Computed values

* SrAu2Zn2In [P-3m1, trigonal]: DFT (r2SCAN) atomic volume 21.6 Å^3/atom
* Ba2LaGaTe5 [Cmc2_1, orthorhombic]: r²SCAN+rVV10 hole effective mass along the b axis 0.28 mₑ, hole effective mass along the a axis 1.7 mₑ, c-axis hole mass m_h,c 2.2 mₑ
* Ti3CuAl2C [Fd-3m]: DFT (r2SCAN) occupation n_3d per Ti atom 2.9, band center ε_3d − E_F of occupied Ti states -1.91 eV, occupation n_3d per Cu atom 9.6, band center ε_3d − E_F of occupied Cu states -4.10 eV, occupation n_3p per Al atom 2.6, band center ε_3p − E_F of occupied Al states -3.25 eV
* Pd2Zn [P-3m1, trigonal]: DFT (r2SCAN) E_f -0.45 eV atom⁻¹
* Ti2VIr2CuAl2 [P-4m2, tetragonal]: DFT (r2SCAN) local magnetic moment on Ti -0.05 μ_B, local magnetic moment on V 2.00 μ_B, local magnetic moment on Cu -0.07 μ_B
* Ca2Ta2VO8 [C2/c, monoclinic]: r²SCAN+U E_f -3.13 eV atom⁻¹
* K2Sn2Se5 [C2/c, monoclinic]: hybrid DFT (HSE06) computed band gap E_g 1.68 eV
* FeCo2Pt3 [Cmmm, orthorhombic]: DFT (r2SCAN) magnitude of m_s(Fe) with SOC 3.39 μ_B, magnitude of m_s(Co) with SOC 2.21 μ_B, magnitude of m_s(Pt) with SOC 0.41 μ_B, net spin magnetisation including spin-orbit coupling 8.66 μB per formula unit